Calculated properties

We ran HISS on a C dangling bond (backed by three Si, a C adatom over a second-layer C) near the interface of SiO2 on the polar faces of 4H-SiC (model 2) (0.4 Å inside the amorphous SiO2 layer from interface 1, which it forms with the Si face ((0001)) of 4H-SiC) (remark: one site in one model; the same calculation in HSE06 missed its lab check) and found that its transition level above valence band of 4H-SiC (+1/0) is 2.88 eV.